Task: estimate the DFT-r2SCAN result for O at an interstitial site in amorphous In-Ga oxide (In:Ga = 1:2 at. ratio) (remark: a learned potential made the glass; not checked against measurements, and a related check on crystals missed).
Answer: standard deviation of the (0/-2) charge transition level over sites 0.18 eV and standard deviation σ of the site-resolved (0/-2) charge-state transition levels referenced to the valence-band maximum 0.20 eV

Task: estimate the DD-PBE0 result for substitutional Cl on the O site in amorphous In-Zn-O (In:Zn = 2:1) (remark: a learned potential made the glass; not checked against measurements; some sites trap no further electrons; some of its traps are shallow in r2SCAN, and may ionise in a larger cell).
Answer: standard deviation of the (+1/-1) charge transition level over sites 0.43 eV

Task: estimate the DD-PBE0 result for H at an interstitial site in amorphous Ga-Zn oxide (Ga:Zn = 2:1 at. ratio) (remark: a learned potential made the glass; not checked against measurements).
Answer: standard deviation of the (+1/-1) charge transition level over sites 0.20 eV, std. dev. of ε(+1/-1) across sites, each charge state taken after any hop to lower energy 0.21 eV and site-to-site spread (1σ) in the (+1/-1) defect level with only the hydride included in charge state -1 0.21 eV

Task: estimate the HSE06 (relaxed in HSE06) result for fluorine incorporated in place of oxygen in a low-density amorphous InGaZnO4 network (mass density 4.75 g/cm³) (remark: a learned potential made the glass; not checked against measurements; some of its traps are shallow in r2SCAN, and may ionise in a larger cell).
Answer: standard deviation of the (+1/-1) charge transition level over sites 0.26 eV